harmonic transition-state theory on RPBE//rev-vdW-DF2 gives the elementary step cyclo-C5* → CCCCC* on the Ir(211) surface (ring-C5: a ring of bare carbon atoms) a log10(k_f/s⁻¹) at 200 °C of 6.7, a log10(k_f/s⁻¹) at 300 °C of 7.9, a log10(k_f/s⁻¹) at 400 °C of 8.8 and a log10 of the reverse rate coefficient in s⁻¹ at 300 °C of -8.0.
harmonic transition-state theory on r2SCAN+rVV10//rev-vdW-DF2 predicts that the reaction MoBr4* + Si* → MoBr3* + SiBr* on Si-terminated tetragonal MoSi2(112) (remark: the same calculation in rev-vdW-DF2 missed its lab check on barriers; a lower path, on which other bonds change too, may exist) has a log10 of the site-normalized forward rate constant in s⁻¹ at unit coverages, 200 °C of -1.2, a log10 of the site-normalized forward rate constant in s⁻¹ at unit coverages, 300 °C of 1.2 and a log10 of the site-normalized forward rate constant in s⁻¹ at unit coverages, 400 °C of 2.8.
harmonic transition-state theory on RPBE//rev-vdW-DF2 predicts that *CoHCl → *CoCl + *H over Co(0001) has a log10(k_f/s⁻¹) at 200 °C of 11.5, a log10(k_f/s⁻¹) at 300 °C of 11.8, a log10(k_f/s⁻¹) at 400 °C of 12.1 and a log10 of the reverse reaction rate per site in s⁻¹ at unit coverages and 300 °C of 8.8.
harmonic transition-state theory on rev-vdW-DF2 predicts that breakdown of CHCHCHCHCHCHCC already adsorbed on copper (111) into CHCHCHCC* and CHCHCH* (remark: this method missed its lab check on barriers) has a log10(k_f/s⁻¹) at 200 °C of -1.8, a log10(k_f/s⁻¹) at 300 °C of 0.8, a log10(k_f/s⁻¹) at 400 °C of 2.6 and a log10 of the reverse reaction rate per site in s⁻¹ at unit coverages and 300 °C of 10.5.
harmonic transition-state theory on rev-vdW-DF2 predicts that the elementary step SiCl2CH3* → CH3* + SiCl2* on CoSi(100) with mixed Co/Si termination (remark: this method missed its lab check on barriers) has a log10(k_f/s⁻¹) at 200 °C of 2.9, a log10(k_f/s⁻¹) at 300 °C of 4.6, a log10(k_f/s⁻¹) at 400 °C of 5.8 and a log10 of the reverse reaction rate per site in s⁻¹ at unit coverages and 300 °C of 8.2.
harmonic transition-state theory on optB88-vdW//rev-vdW-DF2 predicts that dissociation of adsorbed CH2C into CHC* and H* on Si-terminated Mo5Si3(110) (remark: the same calculation in rev-vdW-DF2 missed its lab check on barriers; the barrier may be too low, as DFT didn't follow the whole path) has a log10(k_f/s⁻¹) at 200 °C of 2.4, a log10(k_f/s⁻¹) at 300 °C of 4.4, a log10(k_f/s⁻¹) at 400 °C of 5.7 and a log10 of the reverse reaction rate per site in s⁻¹ at unit coverages and 300 °C of 5.5.
harmonic transition-state theory on r2SCAN+rVV10//rev-vdW-DF2 predicts that the reaction cyclo[C(CH2CH3)CH2CH2CH2CH]* → cyclo[C(CH2CH3)CH2CH2CHCH]* + H* on Ru/Si-terminated CsCl-type RuSi(110) (remark: the same calculation in rev-vdW-DF2 missed its lab check on barriers) has a log10(k_f/s⁻¹) at 200 °C of 4.5, a log10(k_f/s⁻¹) at 300 °C of 5.9, a log10(k_f/s⁻¹) at 400 °C of 7.0, a log10 of the reverse reaction rate per site in s⁻¹ at unit coverages and 300 °C of 7.5 and a log10 of the fraction of gas-phase collisions with the surface that lead to reaction at 300 °C of -3.5.
harmonic transition-state theory on optB88-vdW//rev-vdW-DF2 gives the surface reaction Ta(NH3)Cl5* → TaCl5* + NH3* on the N termination of ε-phase TaN(10-11) (remark: the same calculation in rev-vdW-DF2 missed its lab check on barriers; the barrier may be far too high, as the path may not begin at the reactant's lowest pose; only an estimate, as no saddle converged) a log10(k_f/s⁻¹) at 200 °C of 7.9, a log10(k_f/s⁻¹) at 300 °C of 8.7, a log10(k_f/s⁻¹) at 400 °C of 9.3 and a log10 of the reverse reaction rate per site in s⁻¹ at unit coverages and 300 °C of 0.0.
harmonic transition-state theory on rev-vdW-DF2 predicts that the surface reaction SiBr2CH3(ads) → SiBrCH3(ads) + Br(ads) on C49-TiSi2(021) with Si termination (lattice parameters a < c < b) (remark: this method missed its lab check on barriers; no saddle, as the path falls straight to the products) has a log10(k_f/s⁻¹) at 200 °C of 10.1, a log10(k_f/s⁻¹) at 300 °C of 10.6, a log10(k_f/s⁻¹) at 400 °C of 11.0 and a log10 of the reverse reaction rate per site in s⁻¹ at unit coverages and 300 °C of 4.9.
harmonic transition-state theory on optB88-vdW//rev-vdW-DF2 gives the elementary step SiClCH2CHCH2* → CH2CHCH2* + SiCl* on NiSi(111) with mixed Ni/Si termination (remark: the same calculation in rev-vdW-DF2 missed its lab check on barriers; the surface itself rearranges) a log10(k_f/s⁻¹) at 200 °C of 3.7, a log10(k_f/s⁻¹) at 300 °C of 5.5 and a log10(k_f/s⁻¹) at 400 °C of 6.8.
harmonic transition-state theory on RPBE//rev-vdW-DF2 gives the reaction Ti(N(CH3)2)4* → Ti(CH3NCH2)(N(CH3)2)3* + H* on Al-terminated Al3Ti(110) (remark: the barrier may be too low, as DFT didn't follow the whole path; the reactant is unbound in this method, so this means little) a log10(k_f/s⁻¹) at 200 °C of 2.5, a log10(k_f/s⁻¹) at 300 °C of 4.4 and a log10(k_f/s⁻¹) at 400 °C of 5.8.
harmonic transition-state theory on rev-vdW-DF2 predicts that *OOH → *OH + *O over Ru(0001) (remark: this method missed its lab check on barriers; a bond is so stretched that an adsorbate may be little more than its pieces; the path may not begin at the reactant's pose; no saddle was found on the path) has a log10(k_f/s⁻¹) at 200 °C of 12.9, a log10(k_f/s⁻¹) at 300 °C of 13.0 and a log10(k_f/s⁻¹) at 400 °C of 13.1.
harmonic transition-state theory on rev-vdW-DF2 predicts that dissociation of adsorbed SiH3I into SiH3* and I* on Si-terminated NbSi2(10-12) (remark: this method missed its lab check on barriers; it probably has a faster way to split) has a log10(k_f/s⁻¹) at 200 °C of 10.5, a log10(k_f/s⁻¹) at 300 °C of 10.8, a log10(k_f/s⁻¹) at 400 °C of 11.0, a log10 of the reverse reaction rate per site in s⁻¹ at unit coverages and 300 °C of -0.7 and a log10 of the fraction of gas-phase collisions with the surface that lead to reaction at 300 °C of -0.8.
harmonic transition-state theory on optB88-vdW//rev-vdW-DF2 gives the reaction SiClN(C(CH3)(NCH3))(CH3)* → Me-amd* + SiCl* on Si-terminated NiSi2(111) (Me-amd: N,N'-dimethylacetamidinate) (remark: the same calculation in rev-vdW-DF2 missed its lab check on barriers) a log10(k_f/s⁻¹) at 200 °C of 4.4, a log10(k_f/s⁻¹) at 300 °C of 5.9, a log10(k_f/s⁻¹) at 400 °C of 7.0 and a log10 of the reverse reaction rate per site in s⁻¹ at unit coverages and 300 °C of 6.5.
harmonic transition-state theory on RPBE//rev-vdW-DF2 gives *Mo(C2H5)F4 + *H → *MoF4 + *C2H6 on Mo(110) a log10 of the site-normalized forward rate constant in s⁻¹ at unit coverages, 200 °C of 0.7, a log10 of the site-normalized forward rate constant in s⁻¹ at unit coverages, 300 °C of 2.8, a log10 of the site-normalized forward rate constant in s⁻¹ at unit coverages, 400 °C of 4.4 and a log10 of the reverse reaction rate per site in s⁻¹ at unit coverages and 300 °C of -2.0.
harmonic transition-state theory on rev-vdW-DF2 predicts that HCHO* → HCO* + H* on the Sc/Si-terminated ScSi(010) surface (lattice constants c < a < b) (remark: this method missed its lab check on barriers) has a log10(k_f/s⁻¹) at 200 °C of 4.9, a log10(k_f/s⁻¹) at 300 °C of 6.4, a log10(k_f/s⁻¹) at 400 °C of 7.4 and a log10 of the fraction of gas-phase collisions with the surface that lead to reaction at 300 °C of 0.0.